Simulation summary

formula	theory	Pt-I separation at the saddle point for the dissociating bond [Å]	modulus of the imaginary harmonic frequency of the transition structure on a rigid slab [cm^-1]	net atomic Bader charges summed over the adsorbate in the transition state [e]	ZPE correction to the forward barrier [eV]
loss of one I atom from adsorbed PtI2 to the Pt(111) surface, leaving PtI* and I*	rev-vdW-DF2	3.78	14	0.12	-0.01